{"formula": "bare Ru(0001) surface", "case": "reaction RuO4 → RuO3* + O* at a full inhibitor layer of N,N-dimethylaniline (bound by PhNMe2 → C8H10N* + ½ H2; 1.9 per nm²), cell footprint 1.57 nm²", "xc": "rev-vdW-DF2//r2SCAN+rVV10", "remark": "not checked against measurements; from a constrained structure, not a true saddle; its electronic state is in doubt; other bonds change too; the inhibitors move aside, over an unknown barrier", "ΔE‡ (from the adsorbed state) [eV]": 0.09}
{"formula": "a-InGaZnO₄", "case": "In atom (neighbours O at 2.12, 2.14, 2.20 and 2.25 Å; H at 1.87 Å; nearest metal Zn at 2.98 Å; 1.87 Å from the defect) at an O vacancy holding one H (charge +1; as H on metal; the missing O was bonded to 2 In and 2 Zn; nearest metals In at 2.0 Å, Zn at 2.2 Å, Zn at 2.2 Å, In at 2.6 Å and Zn at 3.2 Å)", "xc": "HSE06 ΔSCF on r2SCAN geometries", "remark": "not checked against measurements; a learned potential made the glass; without the cell's charged background, about 0.2 eV higher per unit of positive charge", "ΔBE(In 3d) relative to the In mean in the defect-free film [eV]": 0.74}